DFT results

transition-state theory on optB88-vdW//r2SCAN+rVV10 (no better than guessing on published processes) run on clean Ru(0001) vs. SiOCH modelled as methylated a-SiO2 with 2.8 Si-CH3/nm² and 1.4 OH/nm², initial uptake of bis(ethylcyclopentadienyl)ruthenium after the inhibitor benzenethiol (100 Pa; a layer with a one-molecule gap in each cell wherever it stays), precursor partial pressure 10 Pa (remark: r2SCAN+rVV10 missed its lab check on sticking probabilities; first steps on ideal surfaces, not a film's selectivity; one patch of a glass that a learned potential made; the limits are for a further step that takes 1 s or no time; the slab may have a lower form; this approach missed its lab check on selectivity; uptake on Ru(0001) may be too high; uptake on SiOCH may be too high) finished: lower limit of log10 r_uptake(Ru(0001)) − log10 r_uptake(SiOCH) at 150 °C = 14.4, upper limit of the log10 uptake-rate ratio Ru(0001)/SiOCH at 150 °C = 18.1